Calculated properties

rhombohedral Ra3SrZn2W2O12 in R3m
functional: r2SCAN meta-GGA
EFG tensor eigenvalue Vzz for Sr: -1.43 ×10²¹ V/m²
asymmetry parameter of the electric field gradient at Sr: 0.00
Sr quadrupolar coupling magnitude: 10.5 MHz
highest Sr NQR frequency: 1.76 MHz

V12Pt3As in Pmmm
functional: r2SCAN meta-GGA
EFG tensor eigenvalue Vzz for As: 1.69 ×10²¹ V/m²
asymmetry parameter of the electric field gradient at As: 0.91
As quadrupolar coupling magnitude: 12.7 MHz
highest As NQR frequency: 7.16 MHz

trigonal RbLiCrO4 in P31c
functional: r2SCAN meta-GGA
EFG tensor eigenvalue Vzz for Rb: -3.36 ×10²¹ V/m²
asymmetry parameter of the electric field gradient at Rb: 0.00
Rb quadrupolar coupling magnitude: 10.9 MHz
highest Rb NQR frequency: 5.43 MHz
EFG tensor eigenvalue Vzz for Li: 0.032 ×10²¹ V/m²
asymmetry parameter of the electric field gradient at Li: 0.00

monoclinic Pt3In2Sn2 in C2/m
functional: r2SCAN meta-GGA
EFG tensor eigenvalue Vzz for In: -17.2 ×10²¹ V/m²
asymmetry parameter of the electric field gradient at In: 0.48
In quadrupolar coupling magnitude: 322 MHz
highest In NQR frequency: 52.6 MHz
EFG tensor eigenvalue Vzz for Sn: 10.3 ×10²¹ V/m²
asymmetry parameter of the electric field gradient at Sn: 0.97

Rb2Y2TiSe6 in C2/m
functional: r2SCAN+rVV10
EFG tensor eigenvalue Vzz for Ti: -0.70 ×10²¹ V/m²
asymmetry parameter of the electric field gradient at Ti: 0.61
Ti quadrupolar coupling magnitude: 4.18 MHz
highest Ti NQR frequency: 0.861 MHz

orthorhombic BaDy2NiO5 in Immm
functional: r2SCAN+U
EFG tensor eigenvalue Vzz for Ba: -11.0 ×10²¹ V/m²
asymmetry parameter of the electric field gradient at Ba: 0.76
Ba quadrupolar coupling magnitude: 62.9 MHz
highest Ba NQR frequency: 34.4 MHz
EFG tensor eigenvalue Vzz for Ni: -13.3 ×10²¹ V/m²
asymmetry parameter of the electric field gradient at Ni: 0.04

NaSr2AcTe4 in P2/m
functional: r2SCAN+rVV10
EFG tensor eigenvalue Vzz for Na: 0.074 ×10²¹ V/m²
asymmetry parameter of the electric field gradient at Na: 0.20
Na quadrupolar coupling magnitude: 0.187 MHz
highest Na NQR frequency: 0.094 MHz
EFG tensor eigenvalue Vzz for Ac: -9.42 ×10²¹ V/m²
asymmetry parameter of the electric field gradient at Ac: 0.13

cubic V6SnSb in Pm-3
functional: r2SCAN meta-GGA
EFG tensor eigenvalue Vzz for V: -1.59 ×10²¹ V/m²
asymmetry parameter of the electric field gradient at V: 0.58
V quadrupolar coupling magnitude: 2.00 MHz
highest V NQR frequency: 0.415 MHz
EFG tensor eigenvalue Vzz for Sn: 0.00 ×10²¹ V/m²
EFG tensor eigenvalue Vzz for Sb: 0.00 ×10²¹ V/m²